Q: What does transition-state theory on HSE06-D3(BJ)//r2SCAN+rVV10 with a ωB97M-V cluster correction give for the etch step (*Si)2(*SiH)Si(OH) + HF(g) + H2O(g) → (*Si)(*SiH)SiF(OH) + *SiH + H2O(g) (HF breaking the Si-Si back bond, with H2O as the proton's relay) on Si(100)-(2×1), with one OH and one H on each dimer, and every OH on the same side of the row (1.18 nm² cell) (remark: r2SCAN+rVV10 missed its lab check on barriers; a higher saddle may lie on the way)?
A: The log10 of the first-order rate constant in s⁻¹ for reaction of the adsorbed reactant at 25 °C is -18.5, the log10 of the first-order rate constant in s⁻¹ for reaction of the adsorbed reactant at 250 °C is -5.3 and the log10 of the first-order rate constant in s⁻¹ for reaction of the adsorbed reactant at 600 °C is 1.8.

Task: estimate the transition-state theory on HSE06-D3(BJ)//r2SCAN+rVV10 result for the reaction Zr-O-H* + HfCl4 → Zr-O-HfCl3* + HCl (next cycle's ligand exchange; following O-H* + ZrCl4 → O-ZrCl3* + HCl and then O-ZrCl3* + H2O → O-ZrCl2(OH)* + HCl and then O-ZrCl2(OH)* + H2O → O-ZrCl(OH)2* + HCl and then O-ZrCl(OH)2* + H2O → O-Zr(OH)3* + HCl; the grafted Zr is bonded to one O and one OH of the surface) on OH-terminated α-cristobalite SiO2(101), 4.9 single SiOH/nm² (slab model with a 1.63 nm² lateral cell) (remark: r2SCAN+rVV10 missed its lab check on barriers; a lower path may exist; the products lie above the transition state).
Answer: log₁₀ of the first-order rate constant for reaction from the adsorbed state, in s⁻¹, at 100 °C -3.2, log₁₀ of the first-order rate constant for reaction from the adsorbed state, in s⁻¹, at 200 °C 0.2, log₁₀ of the first-order rate constant for reaction from the adsorbed state, in s⁻¹, at 300 °C 2.4 and log₁₀ of the first-order rate constant for reaction from the adsorbed state, in s⁻¹, at 400 °C 4.0

Q: What does transition-state theory on HSE06-D3(BJ)//r2SCAN+rVV10 give for the reaction Si3H8(g) + H* → Si2H5* + SiH4(g) (exchange with a surface group; the molecule's Si atom gives one of its own H atoms to the leaving group, and takes the surface's) at a surface Ge atom next to Si on Si(001) surface with a 2×1 surface unit cell and H termination (slab model with a 2.36 nm² lateral cell) (remark: not checked against measurements)?
A: The log₁₀ of the first-order rate constant for reaction from the adsorbed state, in s⁻¹, at 800 °C is 4.6 and the log₁₀ of the first-order rate constant for reaction from the adsorbed state, in s⁻¹, at 1000 °C is 6.0.

Task: estimate the transition-state theory on r2SCAN+rVV10 result for the reaction BH3(g) → BH2* + H* (dissociative adsorption; BH2 goes to the C atom and H to the Si atom) at an atom of a step's edge and a top atom bonded to it (bare Si and bare C) on stepped 4H-SiC(000-1) surface with bilayer steps, H-terminated except at the reaction site (slab model with a 2.62 nm² lateral cell) (remark: this method missed its lab check on barriers).
Answer: log₁₀ of the first-order rate constant for reaction from the adsorbed state, in s⁻¹, at 1100 °C 12.3, log₁₀ of the first-order rate constant for reaction from the adsorbed state, in s⁻¹, at 1350 °C 12.3 and log₁₀ of the first-order rate constant for reaction from the adsorbed state, in s⁻¹, at 1600 °C 12.3

Task: estimate the transition-state theory on HSE06-D3(BJ)//r2SCAN+rVV10 result for the reaction N-H* + HfCl4 → N-HfCl3* + HCl (first ligand exchange) on amorphous Si3N4 with 4.3 NH2 and 4.3 NH per nm² (slab model with a 1.16 nm² lateral cell) (remark: r2SCAN+rVV10 missed its lab check on barriers; a lower path may exist; its edge-sharing tetrahedra may be unusually reactive; one patch of a glass that a learned potential made; the products lie above the transition state).
Answer: log₁₀ of the first-order rate constant for reaction from the adsorbed state, in s⁻¹, at 100 °C -0.9, log₁₀ of the first-order rate constant for reaction from the adsorbed state, in s⁻¹, at 200 °C 2.2, log₁₀ of the first-order rate constant for reaction from the adsorbed state, in s⁻¹, at 300 °C 4.2 and log₁₀ of the first-order rate constant for reaction from the adsorbed state, in s⁻¹, at 400 °C 5.6

Task: estimate the transition-state theory on r2SCAN+rVV10 result for the reaction MoO2Cl* → MoO2* + Cl* (further dissociation; following MoO2Cl2 → MoO2Cl* + Cl*; the grafted Mo is bonded to three Ir of the surface) on bare Ir(111) surface (slab model with a 1.02 nm² lateral cell) (remark: not checked against measurements).
Answer: log10 k (k in s⁻¹) at 100 °C 3.3, log10 k (k in s⁻¹) at 200 °C 5.3, log10 k (k in s⁻¹) at 300 °C 6.6 and log10 k (k in s⁻¹) at 400 °C 7.5

Task: estimate the transition-state theory on rev-vdW-DF2//r2SCAN+rVV10 result for the reaction Ge-H* + AlMe2(OiPr) → Ge-AlMe(OiPr)* + CH4 (ligand exchange on a hydrogen-ended surface) on H-terminated Ge(100)-(2×1) with one H per dimer atom (slab model with a 1.28 nm² lateral cell) (remark: not checked against measurements).
Answer: log₁₀ of the first-order rate constant for reaction from the adsorbed state, in s⁻¹, at 100 °C 1.0, log₁₀ of the first-order rate constant for reaction from the adsorbed state, in s⁻¹, at 200 °C 3.5, log₁₀ of the first-order rate constant for reaction from the adsorbed state, in s⁻¹, at 300 °C 5.2 and log₁₀ of the first-order rate constant for reaction from the adsorbed state, in s⁻¹, at 400 °C 6.3

Task: estimate the transition-state theory on rev-vdW-DF2//r2SCAN+rVV10 result for the reaction CH3* + H* → CH4(g) (recombinative desorption) at two neighbouring top atoms (Ga-CH3 and Ga-H) on otherwise H-covered GaN(0001), strained by −1.5% in its plane (H on three top atoms in four, 1.02 nm² cell) (remark: r2SCAN+rVV10 missed its lab check on barriers).
Answer: log10 k (k in s⁻¹) at 700 °C 1.1, log10 k (k in s⁻¹) at 900 °C 3.2 and log10 k (k in s⁻¹) at 1100 °C 4.6

Q: What does transition-state theory on ωB97M-V//r2SCAN+rVV10 give for the reaction O-H* + Hf(NMe2)4 → O-Hf(NMe2)3* + HNMe2 (first ligand exchange) on hydroxylated hexagonal La2O3(0001) at a coverage of 10.0 OH per nm² (slab model with a 1.20 nm² lateral cell) (remark: r2SCAN+rVV10 missed its lab check on barriers; the products lie above the transition state)?
A: The log₁₀ of the first-order rate constant for reaction from the adsorbed state, in s⁻¹, at 100 °C is 7.1, the log₁₀ of the first-order rate constant for reaction from the adsorbed state, in s⁻¹, at 200 °C is 8.2, the log₁₀ of the first-order rate constant for reaction from the adsorbed state, in s⁻¹, at 300 °C is 8.9 and the log₁₀ of the first-order rate constant for reaction from the adsorbed state, in s⁻¹, at 400 °C is 9.4.

Q: What does transition-state theory on r2SCAN+rVV10 give for the reaction NH2* + H* → NH3(g) (recombinative desorption) at two neighbouring top atoms (Al-NH2 and Al-H) on otherwise H-covered AlN(0001) (H on three top atoms in four, 1.00 nm² cell) (remark: this method missed its lab check on barriers; the path was followed in a higher electronic state; the products lie above the transition state; the surface rearranged as it relaxed)?
A: The log₁₀ k at 1100 °C (barrier crossing, k in s⁻¹) is 4.6, the log₁₀ k at 1350 °C (barrier crossing, k in s⁻¹) is 6.0 and the log₁₀ k at 1600 °C (barrier crossing, k in s⁻¹) is 7.1.

Q: What does transition-state theory on RPBE//r2SCAN+rVV10 give for the reaction In (second layer) + Ge (top layer) → In (top layer) + Ge (second layer) (direct exchange between the top two layers; the two bonded atoms swap places directly, with no adatom or vacancy to help) on clean Si(001)-2x1, Ge top layer (slab model with a 2.36 nm² lateral cell) (remark: not checked against measurements)?
A: The log10 k (k in s⁻¹) at 400 °C is 8.0, the log10 k (k in s⁻¹) at 600 °C is 9.1, the log10 k (k in s⁻¹) at 800 °C is 9.8 and the log10 k (k in s⁻¹) at 1000 °C is 10.3.

Task: estimate the transition-state theory on r2SCAN+rVV10 result for the reaction Cl* + H* → HCl(g) (recombinative desorption) at the two atoms of one dimer (Si-Cl and Si-H) on otherwise H-covered Si(001)-2×1, with one As atom just under the site (2.36 nm² cell) (remark: this method missed its lab check on barriers).
Answer: log10 k (k in s⁻¹) at 400 °C -1.3, log10 k (k in s⁻¹) at 600 °C 2.2, log10 k (k in s⁻¹) at 800 °C 4.3 and log10 k (k in s⁻¹) at 1000 °C 5.9